Computed values

With HSE06, we obtain for RbMgH2F (P4/mmm) an atomic volume of 13.7 A^3/atom.

Calculations on Hg3Ag (Cmmm) with r2SCAN yield a lowest optical phonon frequency at Γ (imaginary shown as negative) of 16.54 cm⁻¹.

With r2SCAN, we obtain for MnP-type VS ((001) plane strained biaxially by -0.5%) an average DOS within approximately ±0.2 eV of the Fermi level of 0.854 states/eV per atom, an E(ε) − E(0) of 0.543 meV per atom and an average in-plane stress (σxx + σyy)/2 (tensile > 0) of -1.396 GPa.

With OFR2, we obtain for SrFeIrSe6 (P312) a magnetic moment per atom of 0.16 μ_B/atom.

Calculations on NbWSe2Te2 (P3m1) with HSE06 (remark: doubtful: it includes the strain energy of another functional's geometry) yield an enthalpy of formation of -0.53 eV atom⁻¹.

Calculations on LuNi2B2C (I4/mmm) (uniaxially strained by +0.5% along [001]) with HSE06 yield a calculated electronic band gap of 0.00 eV. In experiments on unstrained LuNi2B2C (I4/mmm), the band gap is 0 eV (a metal, no gap).

With PET-OMAD-S (machine-learned potential), we obtain for CsInO2 (R-3m) a bulk modulus B of 91 GPa.

Calculations on Al4N3P (P3m1) with HSEsol (remark: without LO-TO splitting) yield a highest optical phonon frequency at Γ of 799 cm⁻¹.